Calculated properties

gas-phase dissociative electron attachment e⁻ + Si(iPr)F2 → SiF2⁻ + iPr by B2GP-PLYP-D3(BJ)//ωB97X-D3(BJ) (remark: not checked against measurements) → thermodynamic threshold (T = 0 K) 1.22 eV
dissociative electron capture by gaseous LaBr2(NH2) to give LaBr(NH2) + Br⁻ by CCSD(T)//ωB97X-D3(BJ) (remark: not checked against measurements) → thermodynamic threshold (T = 0 K) 1.46 eV
dissociative (e,2e) reaction of gas-phase ZnCl2(PH3) leading to neutral ZnCl(PH3) and the Cl⁺ ion by CCSD(T)//ωB97X-D3(BJ) (remark: not checked against measurements) → thermodynamic threshold (T = 0 K) 17.50 eV
production of NH2⁻ plus GeCl2(NH2) by dissociative attachment of a free electron to vapor-phase GeCl2(NH2)2 by B2GP-PLYP-D3(BJ)//ωB97X-D3(BJ) (remark: not checked against measurements) → thermodynamic threshold (T = 0 K) 2.97 eV
gas-phase DEA reaction WHCl4 + e⁻ → WCl4⁻ + H by r2SCAN-D4//ωB97X-D3(BJ) (remark: not checked against measurements) → thermodynamic threshold (T = 0 K) -0.03 eV
the gas-phase dissociative ionization e⁻ + MoCl5(NHMe) → MoCl4(NHMe)⁺ + Cl + 2 e⁻ by r2SCAN-D4//ωB97X-D3(BJ) (remark: not checked against measurements) → thermodynamic threshold (T = 0 K) 10.07 eV
gas-phase DEA reaction SiH3Cl + e⁻ → SiH3⁻ + Cl by CCSD(T)//ωB97X-D3(BJ) (remark: not checked against measurements) → thermodynamic threshold (T = 0 K) 3.23 eV
Cl⁻ + RuCl2(NH2)⁺ ion-pair channel of gas-phase RuCl3(NH2) under electron impact by PBE0-D3(BJ)//ωB97X-D3(BJ) (remark: not checked against measurements) → thermodynamic threshold (T = 0 K) 7.62 eV
gas-phase dissociative ionization e⁻ + ZnEt(NHMe) → Zn(NHMe)⁺ + C2H5 + 2 e⁻ by B2GP-PLYP-D3(BJ)//ωB97X-D3(BJ) (remark: not checked against measurements; a ground state's spin is unsure) → thermodynamic threshold (T = 0 K) 10.54 eV
gas-phase DEA reaction RuI(CO)4 + e⁻ → Ru(CO)4⁻ + I by ωB97M-V//ωB97X-D3(BJ) (remark: not checked against measurements) → thermodynamic threshold (T = 0 K) 0.25 eV
gas-phase ion-pair formation e⁻ + Rh(CO)(PMe3) → Rh(CO)⁻ + PMe3⁺ + e⁻ by r2SCAN-D4//ωB97X-D3(BJ) (remark: not checked against measurements) → thermodynamic threshold (T = 0 K) 8.02 eV
dissociative (e,2e) reaction of gas-phase SO(OH)2 leading to neutral SO2(OH) and the H⁺ ion, parent molecule: sulfurous acid by CCSD(T)//ωB97X-D3(BJ) (remark: not checked against measurements) → thermodynamic threshold (T = 0 K) 17.34 eV
H⁻ + SiH(CF3)⁺ ion-pair channel of gas-phase SiH2(CF3) under electron impact by CCSD(T)//ωB97X-D3(BJ) (remark: not checked against measurements) → thermodynamic threshold (T = 0 K) 11.73 eV
gas-phase dissociative electron attachment e⁻ + GaMe2F → GaMeF⁻ + CH3 by PBE0-D3(BJ)//ωB97X-D3(BJ) (remark: not checked against measurements) → thermodynamic threshold (T = 0 K) 1.57 eV
dissociative electron capture by gaseous WCl3Br2 to give WCl2Br2 + Cl⁻ by r2SCAN-D4//ωB97X-D3(BJ) (remark: not checked against measurements) → thermodynamic threshold (T = 0 K) -0.71 eV
gas-phase electron-impact dissociative ionization BF(OH2) + e⁻ → H2O⁺ + BF + 2e⁻ by ωB97M-V//ωB97X-D3(BJ) (remark: not checked against measurements; the neutral has a lower form) → thermodynamic threshold (T = 0 K) 12.52 eV
e + WCl5(C2H4) → Cl + WCl4(C2H4)+ + 2e (dissociative ionization, gas phase) by r2SCAN-D4//ωB97X-D3(BJ) (remark: not checked against measurements) → thermodynamic threshold (T = 0 K) 10.54 eV
the gas-phase dissociative electron attachment e⁻ + ZrCl3(OCH2CF3) → ZrCl3⁻ + OCH2CF3 by r2SCAN-D4//ωB97X-D3(BJ) (remark: not checked against measurements; a ground state's spin is unsure) → thermodynamic threshold (T = 0 K) 3.55 eV
gas-phase dissociative ionization e⁻ + CuCp(py) → CuCp + pyridine⁺ + 2 e⁻, py: pyridine by PBE0-D3(BJ)//ωB97X-D3(BJ) (remark: not checked against measurements) → thermodynamic threshold (T = 0 K) 10.59 eV
the gas-phase dissociative electron attachment e⁻ + NiPr2 → NiPr⁻ + iPr, parent molecule: diisopropylaminyl radical by B2GP-PLYP-D3(BJ)//ωB97X-D3(BJ) (remark: not checked against measurements) → thermodynamic threshold (T = 0 K) 2.75 eV
gas-phase dissociative electron attachment e⁻ + InMe(SH) → InMe⁻ + SH by r2SCAN-D4//ωB97X-D3(BJ) (remark: not checked against measurements) → thermodynamic threshold (T = 0 K) 1.69 eV
the gas-phase dissociative electron attachment e⁻ + PH(tBu) → P(tBu) + H⁻ by r2SCAN-D4//ωB97X-D3(BJ) (remark: not checked against measurements) → thermodynamic threshold (T = 0 K) 2.51 eV
I⁻ + SnI⁺ ion-pair channel of gas-phase SnI2 under electron impact by CCSD(T)//ωB97X-D3(BJ) (remark: not checked against measurements) → thermodynamic threshold (T = 0 K) 6.60 eV
gas-phase ion-pair formation e⁻ + AlF3(NCMe) → AlF2(NCMe)⁺ + F⁻ + e⁻, NCMe: acetonitrile by PBE0-D3(BJ)//ωB97X-D3(BJ) (remark: not checked against measurements) → thermodynamic threshold (T = 0 K) 9.56 eV
the gas-phase ion-pair formation e⁻ + MgBr(OH) → Mg(OH)⁺ + Br⁻ + e⁻ by PBE0-D3(BJ)//ωB97X-D3(BJ) (remark: not checked against measurements) → thermodynamic threshold (T = 0 K) 8.36 eV
O⁻ + RuF⁺ ion-pair channel of gas-phase RuOF under electron impact by ωB97M-V//ωB97X-D3(BJ) (remark: not checked against measurements; unsure, as CCSD(T) disagrees; a ground state's spin is unsure) → thermodynamic threshold (T = 0 K) 11.74 eV
gas-phase InH2⁺ production via e⁻ + InH2(NiPr2) → InH2⁺ + NiPr2 + 2e⁻ by B2GP-PLYP-D3(BJ)//ωB97X-D3(BJ) (remark: not checked against measurements) → thermodynamic threshold (T = 0 K) 9.42 eV
gas-phase ion-pair formation e⁻ + AlH3(NCMe) → AlH2(NCMe)⁺ + H⁻ + e⁻, NCMe: acetonitrile by CCSD(T)//ωB97X-D3(BJ) (remark: not checked against measurements) → thermodynamic threshold (T = 0 K) 8.15 eV
F⁻ + PFBr⁺ ion-pair channel of gas-phase PF2Br under electron impact by CCSD(T)//ωB97X-D3(BJ) (remark: not checked against measurements) → thermodynamic threshold (T = 0 K) 10.48 eV
gas-phase dissociative electron attachment e⁻ + Se(iPr) → Se + iPr⁻ by CCSD(T)//ωB97X-D3(BJ) (remark: not checked against measurements) → thermodynamic threshold (T = 0 K) 2.75 eV
gas-phase dissociative ionization e⁻ + GeEt4 → GeEt3⁺ + C2H5 + 2 e⁻ by r2SCAN-D4//ωB97X-D3(BJ) (remark: not checked against measurements) → thermodynamic threshold (T = 0 K) 9.08 eV
gas-phase dissociative electron attachment e⁻ + HfCl2(OiPr) → HfCl(OiPr)⁻ + Cl by PBE0-D3(BJ)//ωB97X-D3(BJ) (remark: not checked against measurements) → thermodynamic threshold (T = 0 K) 4.48 eV